the reaction Ir(acac)(CO)2* → Ir(CO)2* + acac* on Ir(211) precovered with 6.6 CH3 per nm², 1.82 nm² cell, acac: acetylacetonate; harmonic transition-state theory on r2SCAN+rVV10//rev-vdW-DF2 (remark: the same calculation in rev-vdW-DF2 missed its lab check on clean surfaces' barriers; may be too fast, as any rise to the separated fragments isn't counted); log10 of the forward rate constant in s⁻¹ (200 °C): 10.1; log10 of the forward rate constant in s⁻¹ (300 °C): 10.7; log10 of the forward rate constant in s⁻¹ (400 °C): 11.1; log10 of the reaction probability per collision from the gas (300 °C, if the layer doesn't block it): 0.0